DFT results

r2SCAN+rVV10 run on InTe (P63/mmc) finished: single-crystal elastic constant C11 = 56.1 GPa, single-crystal elastic constant C12 = 17.8 GPa, single-crystal elastic constant C13 = 9.6 GPa, single-crystal elastic constant C33 = 30.2 GPa, single-crystal elastic constant C44 = 8.4 GPa
r2SCAN+rVV10 run on PaCu2Cs2S4 (C2/m) finished: Cu quadrupolar coupling constant CQ (absolute value) = 8.14 MHz, maximum copper nuclear quadrupole resonance (NQR) frequency = 4.48 MHz